Computed values

| compound | space group | case | functional | result |
|---|---|---|---|---|
| Mo2TiSe6 | P-31m | using the Zr2TiSe6 cell parameters | r2SCAN+rVV10 | total magnetic moment per atom 0.44 Bohr magnetons per atom |
| YInCO | R-3m | - | SevenNet-0 (machine-learned potential) | single-crystal elastic constant C44 25.51 GPa; Hill-averaged Poisson ratio 0.330; longitudinal wave speed c_L in a polycrystal 5.452 km s⁻¹; polycrystalline transverse sound velocity 2.748 km s⁻¹; θ_D from the mean sound velocity 364.0 K |
| NiMn2TiO6 | R3 | - | DFT (PBEsol) | Voigt–Reuss–Hill shear modulus 66.93 GPa; isotropic Young's modulus in the Voigt–Reuss–Hill (VRH) scheme 180.6 GPa; single-crystal elastic constant C11 309.9 GPa; single-crystal elastic constant C12 161.7 GPa; single-crystal elastic constant C13 142.9 GPa; single-crystal elastic constant C33 284.0 GPa |
| Ti5Fe3 | Cmmm | - | DFT-LDA | K_0 188 GPa |